DFT results

Crystal & Space group & Case & Theory & Result \\
\hline
triclinic ordered Mg$_{0.2}$Cd$_{0.4}$Hg$_{0.4}$O & P1, no. 1 & - & MACE-MPA-0 (machine-learned potential) & formation enthalpy -1.13 eV per atom \\
rhombohedral AlZnAsSe & R3m, no. 160 & -1% equibiaxial strain in (0001) & DFT (PBEsol) & average volume per atom 22.3 Å³ per atom \\
tetragonal Ga$_{2}$ScYN$_{4}$ & P4mm, no. 99 & fixed YScIn$_{2}$N$_{4}$ cell & DFT-LDA & theoretical minimum vertical band gap 0.287 eV \\
LuMoO4I & C2/m & - & DFT (PBEsol) & incompressibility 76 GPa \\